Formula & Space group & Method & Remark & Result \\
\hline
FeVO3 & P2_1/c, monoclinic & r²SCAN+U & - & elastic modulus c44 82.6 GPa; elastic modulus c55 40.8 GPa; elastic modulus c66 51.4 GPa; elastic modulus c15 31.5 GPa; elastic modulus c25 5.5 GPa; elastic modulus c35 -4.3 GPa \\
TiNb2Pt & Ama2 & r2SCAN & - & elastic modulus c11 397 GPa; elastic modulus c12 115 GPa; elastic modulus c13 113 GPa; elastic modulus c22 326 GPa; elastic modulus c23 169 GPa; elastic modulus c33 325 GPa \\
Pb2Pd(SeO3)2Cl2 & P2_1/c, monoclinic & r2SCAN & - & elastic modulus c44 20.2 GPa; elastic modulus c55 20.5 GPa; elastic modulus c66 20.6 GPa; elastic modulus c15 0.3 GPa; elastic modulus c25 3.3 GPa; elastic modulus c35 -12.8 GPa \\
NaSc3(H2PO3)6(HPO3)2 & P-1, triclinic & r2SCAN & - & elastic modulus c45 -3.5 GPa; elastic modulus c46 1.3 GPa; elastic modulus c56 1.2 GPa \\
SrCrCoP2 & I-4m2, tetragonal & r2SCAN & - & elastic modulus c11 154 GPa; elastic modulus c12 16.6 GPa; elastic modulus c13 48.3 GPa; elastic modulus c33 87.4 GPa; elastic modulus c44 38.7 GPa; elastic modulus c66 69.7 GPa \\
Pr3AsS5Cl2 & Cc, monoclinic & r2SCAN & - & elastic modulus c46 -5.1 GPa \\
Sc6Pd5Cu & Immm, orthorhombic & r2SCAN & - & elastic modulus c11 171 GPa; elastic modulus c12 94.6 GPa; elastic modulus c13 83.6 GPa; elastic modulus c22 162 GPa; elastic modulus c23 94.9 GPa; elastic modulus c33 171 GPa \\
Li3Nb4O12 & P1 & r2SCAN & - & elastic modulus c11 163 GPa; elastic modulus c12 50.7 GPa; elastic modulus c13 69.7 GPa; elastic modulus c22 158 GPa; elastic modulus c23 55.4 GPa; elastic modulus c33 213 GPa \\
SrCaGa4 & Imm2, orthorhombic & r2SCAN & - & elastic modulus c11 97.3 GPa; elastic modulus c12 25.3 GPa; elastic modulus c13 35.4 GPa; elastic modulus c22 93.7 GPa; elastic modulus c23 31.0 GPa; elastic modulus c33 87.2 GPa \\
Pd6CuAg2 & C2/m, monoclinic & r2SCAN & - & elastic modulus c46 1.0 GPa \\
C21H30AuF6Sb & R3, rhombohedral & r²SCAN+rVV10 & - & elastic modulus c15 0.8 GPa \\
Mg7Al22O40 & Cm, monoclinic & r2SCAN & - & elastic modulus c46 -47.0 GPa \\
La5SnSi2 & I4/mcm, tetragonal & r2SCAN & - & elastic modulus c11 95.3 GPa; elastic modulus c12 40.6 GPa; elastic modulus c13 34.8 GPa; elastic modulus c33 53.5 GPa; elastic modulus c44 26.9 GPa; elastic modulus c66 24.5 GPa \\
Sr2NiRhSn4 & Amm2, orthorhombic & r2SCAN & - & elastic modulus c44 23.7 GPa; elastic modulus c55 26.3 GPa; elastic modulus c66 56.1 GPa \\
Y3NiIn5 & P-62m & r2SCAN & - & elastic modulus c11 128 GPa; elastic modulus c12 47.0 GPa; elastic modulus c13 50.4 GPa; elastic modulus c33 118 GPa; elastic modulus c44 65.4 GPa \\
Ba5(BO3)3F & Pnma, orthorhombic & r2SCAN & - & elastic modulus c11 82.9 GPa; elastic modulus c12 28.7 GPa; elastic modulus c13 45.9 GPa; elastic modulus c22 92.0 GPa; elastic modulus c23 36.3 GPa; elastic modulus c33 126 GPa \\
La2Ag & P4/mmm, tetragonal & r2SCAN & - & elastic modulus c11 57.4 GPa; elastic modulus c12 28.5 GPa; elastic modulus c13 27.0 GPa; elastic modulus c33 43.5 GPa; elastic modulus c44 23.4 GPa; elastic modulus c66 16.4 GPa \\
SrAgGa2 & Cmcm & r2SCAN & - & elastic modulus c11 109 GPa; elastic modulus c12 29.8 GPa; elastic modulus c13 36.8 GPa; elastic modulus c22 102 GPa; elastic modulus c23 21.8 GPa; elastic modulus c33 91.4 GPa \\
CeRu3Si2 & P6/mmm & r2SCAN & - & elastic modulus c11 296 GPa; elastic modulus c12 61.9 GPa; elastic modulus c13 187 GPa; elastic modulus c33 231 GPa; elastic modulus c44 116 GPa \\
ScVO2(SeO3)2 & P2_1/c, monoclinic & r2SCAN & - & elastic modulus c46 3.3 GPa \\
MoIr2Zn2 & Cmmm, orthorhombic & r2SCAN & elastically unstable & elastic modulus c44 -55.3 GPa; elastic modulus c55 92.5 GPa; elastic modulus c66 106 GPa \\
Sc6UO12 & R-3, rhombohedral & r2SCAN & - & elastic modulus c11 262 GPa; elastic modulus c12 139 GPa; elastic modulus c13 109 GPa; elastic modulus c33 284 GPa; elastic modulus c44 84.5 GPa; elastic modulus c14 -24.0 GPa \\
Y4SnTe4 & C2/m, monoclinic & r²SCAN+rVV10 & - & elastic modulus c11 68.5 GPa; elastic modulus c12 29.7 GPa; elastic modulus c13 19.9 GPa; elastic modulus c22 83.0 GPa; elastic modulus c23 14.8 GPa; elastic modulus c33 97.7 GPa \\
ferroelectric Pb5Al3F19 & - & r2SCAN & - & elastic modulus c11 101 GPa; elastic modulus c12 35.6 GPa; elastic modulus c13 19.0 GPa; elastic modulus c33 55.4 GPa; elastic modulus c44 15.2 GPa; elastic modulus c66 27.9 GPa \\